DFT results

KInSn2 (P212121) / HSE06 / computed E_g^dir: 0.83 eV / computed band-gap energy (incl. SOC): 0.53 eV
TlBiSe2 (P63/mmc) / HSE06 / computed E_g^dir: 0.70 eV